DFT results

At the TASK on r2SCAN geometries level, BP (F-43m) with a substitutional carbon concentration of 2.7×10²¹ cm⁻³ (6.25% of the phosphorus sublattice) (neutral dopants on a regular lattice, r2SCAN cell of the dopant-free crystal, SOC off) (remark: not checked against measurements) shows a band velocity at the Fermi surface normalized to the undoped band's (corrected for the dopant array's band folding) of 1, an unfolded spectral weight at the Fermi wave vector k_F of 98 %, a C band character at E_F of 4.2 % and a fraction of the band on the replaced host atom prior to doping, at the Fermi surface of 3.7 %. According to DD-r2SCAN, Co at the In position in bixbyite In2O3 in Ia-3, #206 (6-fold O-coordinated In site, mean distance 2.18 Å, total magnetic moment 3 μB for q = +1 and 4 μB for q = 0, metastable configuration for q = +1) (remark: the host also self-traps holes; such values missed their lab check) has a vertical emission energy for radiative capture of a hole by the defect in charge state 0 of 0.09 eV and a vertical absorption energy for exciting a valence band electron to the defect at charge +1 of 1.79 eV.